Calculated properties

(110) face of molybdenum with a half monolayer of atomic oxygen adsorbed in threefold hollow positions (2×1 periodicity), reaction [C4H9S]* + Ru(tmm)(CO)3 → [C4H9S]Ru(tmm)(CO)2* + CO (Ru(tmm)(CO)3 = tricarbonyl(trimethylenemethane)ruthenium) at a full inhibitor layer of butanethiol (bound by BuSH → C4H9S* + ½ H2; 5.0 per nm²), less one molecule per cell,, simulation cell cross-section 1.82 nm² by r²SCAN+rVV10 (remark: an unconfirmed saddle; the reference layer relaxed to a lower form) -> reacting Ru-S distance at the transition state 3.06 Å, reacting Ru-C distance at the transition state 2.69 Å